Within HSE06, the S$_{Cu}^{0}$ defect in Sr$_{2}$Cu$_{2}$SSeF$_{2}$ (space group P4mm) (periodic cell with 32 atoms) is found to have a calculated maximum bandgap in the neighbourhood of the Fermi energy of 1.933 eV, a calculated occupied-unoccupied gap of 0.268 eV, a total magnetization of the cell of 1 μ_B and a maximum site-projected spin moment of 0.219 μ_B.
MnGeCl$_{4}$ (space group C2/m) was studied in HSE06, where its calculated maximum bandgap in the neighbourhood of the Fermi energy equals 3.991 eV, its calculated occupied-unoccupied gap equals 3.991 eV and its maximum site-projected spin moment equals 4.613 μ_B.
Measurements on ScCuO2 (phase not stated) find an optical gap of 3.3 eV. Within r2SCAN+D3(BJ), hexagonal delafossite ScCuO$_{2}$ is found to have a calculated maximum bandgap in the neighbourhood of the Fermi energy of 2.571 eV and a calculated occupied-unoccupied gap of 2.571 eV.
Within PBEsol, the V$_{S}^{0}$ defect (site 1 of 3) in Ag$_{2}$SbBS$_{4}$ (space group Pmn2$_{1}$) (periodic cell with 32 atoms) is found to have a calculated maximum bandgap in the neighbourhood of the Fermi energy of 0.735 eV and a calculated occupied-unoccupied gap of 0.735 eV.
Ba$_{4}$PtO$_{6}$ (space group R-3c) was studied in DD-r2SCANH, where its calculated maximum bandgap in the neighbourhood of the Fermi energy equals 4.120 eV and its calculated occupied-unoccupied gap equals 4.120 eV.
Within HSE06, the V$_{Zn}^{0}$ defect in zinc hexafluorotitanate (space group P-31c) (periodic cell with 48 atoms) is found to have a calculated maximum bandgap in the neighbourhood of the Fermi energy of 6.058 eV, a calculated occupied-unoccupied gap of 0.234 eV, a total magnetization of the cell of 2 μ_B and a maximum site-projected spin moment of 0.162 μ_B.
Within HSE06, Si substituting for As (site 4 of 7) in Ga4Al3As7 (space group Imm2) (1 in 14) is found to have a calculated maximum bandgap in the neighbourhood of the Fermi energy of 1.495 eV and a calculated occupied-unoccupied gap of 0.000 eV.
Within r2SCAN-L, Sr2Zr3O8 (space group C2/m) is found to have a calculated maximum bandgap in the neighbourhood of the Fermi energy of 4.068 eV and a calculated occupied-unoccupied gap of 4.068 eV.
The W$_{Si}$ defect (site 1 of 3) in HP2-silicon disulfide (1 in every 12 substituted) was studied in PBEsol (remark: doubtful), where its calculated maximum bandgap in the neighbourhood of the Fermi energy equals 1.191 eV.
Within r2SCAN, a neutral Mg vacancy in MgHgS2 (space group I-42d) (40-atom cell) is found to have a calculated maximum bandgap in the neighbourhood of the Fermi energy of 1.529 eV and a calculated occupied-unoccupied gap of 0.000 eV.
Within PBEsol, the B$_{Ge}$ defect in zinc metagermanate (space group Pnma) (with 12.5% boron) is found to have a calculated maximum bandgap in the neighbourhood of the Fermi energy of 0.812 eV and a calculated occupied-unoccupied gap of 0.812 eV.
The In$_{Ge}$ defect (next to 1 Al and 3 Ge) in AlGeP (space group P3m1) (1 in every 8 substituted) was studied in HSE06, where its calculated maximum bandgap in the neighbourhood of the Fermi energy equals 0.346 eV and its calculated occupied-unoccupied gap equals 0.000 eV.